| formula | symmetry | system | functional | remark | result |
|---|---|---|---|---|---|
| MoPt2S4SeTe | P1 | - | MS-B86bl | doubtful | hole effective mass (harmonic mean over directions) 0.893 m_0 |
| CdInSbSe | - | (11-20) film, about 9 Å thick (on the ordered crystal's own axes) | HISS+SOC | - | valence band maximum below the vacuum level 5.58 eV |
| Au2IrMg3 (101) | P4/mmm | t_film = 15.0 Å | r2SCAN+SOC | - | workfunction 4.03 eV |
| Ta2Zr (10-10) | P63/mmc | t_film = 4.8 Å | r2SCAN+D3(BJ) | - | workfunction 3.82 eV |
| MoSi4TaTi2 | Pmm2 | neutral Mo vacancy defect (Vac_Mo), 32-atom host supercell, chemical potentials taken from the elemental phases | PET-OMAD-S (machine-learned potential) | - | formation enthalpy 2.28 eV |
| BaLi2Sb2Sr | P-3m1 | - | PBEsol | - | mean atomic volume 28.8 Å³ per atom |
| CrI3Rb | C2/m | - | HSE06 | - | E_f -1.19 eV per atom |
| MoN4Nb2Zr | P3m1 | neutral N vacancy defect (Vac_N) (next to 3 Mo and 3 Nb), 32-atom host supercell, chemical potentials taken from the elemental phases | AM05 | doubtful: it includes the strain energy of another functional's geometry | formation enthalpy 1.85 eV |
| EuRbS2 | R-3m | substitutional As on the S site (As_S), substituted fraction x = 1/14 | MACE-MPA-0 (machine-learned potential) | - | substitution energy E_sub 2.16 eV |
| CaCuGaPd (11-20) | R3m | t_film = 17.1 Å | PBEsol | - | γ_surf 1.18 J/m² |
| OTi3Zn | Cmcm | neutral O vacancy defect (Vac_O), 30-atom simulation cell | r2SCAN | - | density of states N(E) averaged over approximately E_F ± 0.4 eV 0.755 states/eV per atom |
| AsCuO4 | I-4 | neutral Cu on the As site (Cu_As), 24-atom host supercell, chemical potentials taken from the elemental phases | PBEsol | - | formation enthalpy 5.64 eV |